We ran DFT (r2SCAN) on GaZn4Sc (P6/mmm, No. 191) and found that its absorption of a small sphere in water (400 to 700 nm) is 14 μm²/μm³ and its absorption of a small sphere in water (700 to 1350 nm) is 3.9 μm²/μm³. When PuLaNI2Br (C2/m, No. 12) is calculated with r²SCAN+rVV10, the mean Bader basin volume (La) is 21.8 Å³, the mean Bader basin volume (Pu) is 21.6 Å³, the mean Bader basin volume (N) is 17.3 Å³, the mean Bader basin volume (I) is 44.6 Å³ and the mean Bader basin volume (Br) is 33.5 Å³. When GaAsO4 (I-4, No. 82) is calculated with DFT (r2SCAN), the elastic constant (C11) is 53.0 GPa, the elastic constant (C12) is -3.2 GPa, the elastic constant (C13) is 22.1 GPa, the elastic constant (C33) is 43.7 GPa, the elastic constant (C44) is 16.6 GPa and the elastic constant (C66) is 14.8 GPa. When V4ZnCu3O14 (P1, No. 1) is calculated with r²SCAN+U, the mean Bader basin volume (Cu) is 10.8 Å³, the mean Bader basin volume (Zn) is 10.1 Å³, the mean Bader basin volume (V) is 7.5 Å³ and the mean Bader basin volume (O) is 15.7 Å³. When ScTbGe (I4/mmm, No. 139) is calculated with DFT (r2SCAN), the energy of formation is -0.85 eV per atom. When NaCs2As (P6_3/mmc, No. 194) is calculated with r²SCAN+rVV10, the energy of formation is -0.49 eV per atom. We ran DFT (r2SCAN) on Hf3GeN2 (P6_3/mmc, No. 194) and found that its field gradient Vzz (Ge) is -17.7 ×10²¹ V/m², its field gradient's asymmetry (Ge) is 0.00, its quadrupole coupling size (Ge) is 84.0 MHz, its highest NQR line (Ge) is 14.0 MHz, its field gradient Vzz (N) is -0.21 ×10²¹ V/m² and its field gradient's asymmetry (N) is 0.00. When Ga2Pt9Mg (P4/mmm, No. 123) is calculated with DFT (r2SCAN), the mean Bader basin volume (Mg) is 4.9 Å³, the mean Bader basin volume (Pt) is 17.2 Å³ and the mean Bader basin volume (Ga) is 10.2 Å³. When AgRh4Te8 (F-43m) is calculated with r²SCAN+rVV10, the unscreened plasma energy of free electrons is 2.52 eV, the lowest plasmon is 17.74 eV, the sunlight absorbed by an opaque piece is 53 %, the daylight through a 10 nm film is 30 % and the mean interband ε2 from 800 to 2500 nm is 22. We ran r²SCAN+U on Ti6CCl12 (P1) and found that its electron density of states mass is 10 m_e, its effective density of conduction states at 300 K is 8.1e+20 per cm³, its distance to the next conduction band of its spin is 0.03 eV, its distance to the conduction bottom of the other spin is 0.05 eV, its hole mass is 26 m_e and its hole density of states mass is 12 m_e. We ran DFT (r2SCAN) on Eu2C3O9 (C2, No. 5) and found that its mean Bader charge (Eu) is 2.22 e, its mean Bader charge (C) is 2.38 e and its mean Bader charge (O) is -1.29 e. We ran DFT (r2SCAN) on ReMoTi (Cmcm, No. 63) and found that its resistivity times mean free path along worst axis is 18.3 ×10⁻¹⁶ Ω m². When MnCaTeO6 (P-31c, No. 163) is calculated with r²SCAN+U, the field gradient Vzz (Ca) is -1.64 ×10²¹ V/m², the field gradient's asymmetry (Ca) is 0.00, the quadrupole coupling size (Ca) is 1.62 MHz, the highest NQR line (Ca) is 0.346 MHz, the field gradient Vzz (Mn) is 0.79 ×10²¹ V/m² and the field gradient's asymmetry (Mn) is 0.00. We ran r²SCAN+U on Ca2AlWO6 (P21/c) and found that its Curie temperature is 20 K, its mean field temperature is 26 K, its Curie Weiss temperature is 26 K, its magnon bandwidth is 27 meV, its spin wave stiffness is 63 meV Å² and its exchange stiffness is 0.23 pJ/m. We ran r²SCAN+SOC on Ti2CdSrO6 (C2/c, No. 15) and found that its valence spin splitting is 0.00 meV, its valence spin splitting coefficient α is 0.00 eV Å, its conduction spin splitting is 0.00 meV and its conduction spin splitting coefficient α is 0.00 eV Å. When Zn2MgBa8 (C2/m, No. 12) is calculated with DFT (r2SCAN), the net moment is 0.11 μB per atom.